Computed values

At the harmonic transition-state theory on optB88-vdW//rev-vdW-DF2 level, the reaction MoI2* → MoI* + I* on Mo(110) precovered with 6.2 O per nm² (1.12 nm² cell) (remark: the same calculation in rev-vdW-DF2 missed its lab check on clean surfaces' barriers; the layer rearranges into a higher form than its reference, and a lower one may exist) shows a log10 of the forward rate constant in s⁻¹ (200 °C) of 8.3, a log10 of the forward rate constant in s⁻¹ (300 °C) of 9.1, a log10 of the forward rate constant in s⁻¹ (400 °C) of 9.6 and a log10 of the backward rate constant in s⁻¹ (300 °C, per site at unit coverages) of 12.0.
According to harmonic transition-state theory on optB88-vdW//rev-vdW-DF2, NBN* dissociation to BN* + N* at the (10-15) surface of ruthenium (remark: the same calculation in rev-vdW-DF2 missed its lab check on barriers; the barrier may be too low, as DFT didn't follow the whole path) has a log10 of the forward rate constant in s⁻¹ (200 °C) of 0.5, a log10 of the forward rate constant in s⁻¹ (300 °C) of 2.7, a log10 of the forward rate constant in s⁻¹ (400 °C) of 4.2 and a log10 of the backward rate constant in s⁻¹ (300 °C, per site at unit coverages) of -2.5.
According to harmonic transition-state theory on rev-vdW-DF2, the reaction Ni(dmap)* → Ni(CH3N(CH2)CH2CH(CH3)O)* + H* on Ni(111) (dmap: 1-dimethylamino-2-propoxide) (remark: this method missed its lab check on barriers) has a log10 of the forward rate constant in s⁻¹ (200 °C) of 1.3, a log10 of the forward rate constant in s⁻¹ (300 °C) of 3.3, a log10 of the forward rate constant in s⁻¹ (400 °C) of 4.6 and a log10 of the backward rate constant in s⁻¹ (300 °C, per site at unit coverages) of 2.8.
At the harmonic transition-state theory on RPBE//rev-vdW-DF2 level, Mo(NH)Br3* → Mo(HBr)NBr2* on the Mo/N-terminated β-Mo2N(001) surface (remark: the program warned about an electronic state) shows a log10 of the forward rate constant in s⁻¹ (200 °C) of -7.7, a log10 of the forward rate constant in s⁻¹ (300 °C) of -3.9 and a log10 of the forward rate constant in s⁻¹ (400 °C) of -1.2.